compound & system & theory & remark & IR intensity per cell summed over both in-plane directions [km/mol] \\
\hline
Q³ α-cristobalite SiO₂(101) surface (4.9 SiOH nm⁻²) & band of the Si-O stretch of OH bonded to Si (mixed with the bend of OH bonded to Si; motion of the slab's own bonds; the higher in wavenumber of 2 such; 3 modes per cell) at the reacting site after the step O-H* + HfCp2Me2 → O-Hf(C5H5)2Me* + CH4, cell area 1.6 nm² & PBEsol & not checked against measurements; the product may have lower forms; rough, from few k-points & 200 \\